Calculated properties

[WC] Hf-Ga compound Hf5Ga3 in P63/mcm, no. 193, under biaxial strain of +1.6% in the (0001) plane: near-Fermi-level density of states (DOS, window half-width ≈ 0.4 eV) = 0.819 states/eV per atom
[PET-OMat-S (machine-learned potential)] Mn-Au-Sn compound MnAu2Sn in Fm-3m, no. 225 (remark: without LO-TO splitting): maximum zone-center phonon frequency (no LO-TO splitting) = 121 1/cm
[PBEsol] Co3Zn2Ga in P-3m1: near-Fermi-level density of states (DOS, window half-width ≈ 0.2 eV) = 1.006 states/eV per atom
[r2SCAN] Hf3Co8Cu in R3m: a-axis length = 4.807 Å, cell length c = 23.49 Å, density = 11.34 g/cm³, mean distance to the closest neighbouring atom = 2.504 Å